DFT results

Crystal, System, Functional, Remark, "N 1s binding energy (referenced to the vacuum level of the adsorbate-free surface, calibrated to one measured line) [eV]", N 1s relative binding energy (substrate line set to zero) [eV], "N 1s CLS in the initial-state approximation, relative to the substrate peak [eV]", ΔBE_final(N 1s) vs. substrate peak [eV]
β-Si3N4 (0001) facet functionalized with NH2 at 6.0/nm² and NH at 6.0/nm², "surface N atom (bonded to H and Si, and to Si of the adsorbate; donating an H bond to N; level with the adsorbate-free surface's top heavy atom) beside the adsorbed product of the step N-SiCl3* + NH3 → N-SiCl2(NH2)* + HCl (earlier: SiCl4 binds at N-H and loses Cl as HCl), at a coverage of 0.67/nm²", r²SCAN ΔSCF on r²SCAN+rVV10 geometries, "its lab check passed, but had no case like this; the product may have lower forms", 401.48, 1.06, 0.60, 0.46